DFT results

1. Ti2Mo2Se7Te in Pm: r2SCAN+rVV10 mean bond length at the Mo site for 6-fold coordination 2.569 Å
2. MoReS2Te2 in Cm: r2SCAN+D3(BJ) mean bond length at the Mo site for 6-fold coordination 2.502 Å
3. Zr4VMo5Ir2 in Amm2: r2SCAN meta-GGA mean bond length at the Mo site for 6-fold coordination 2.647 Å
4. Nb2MoWSe8 in Pm: r2SCAN+D3(BJ) mean bond length at the Mo site for 6-fold coordination 2.546 Å, mean bond length at the W site for 6-fold coordination 2.542 Å
5. Mo2Sn3Te10 in C2/m: DFT (PBEsol) mean bond length at the Mo site for 6-fold coordination 2.716 Å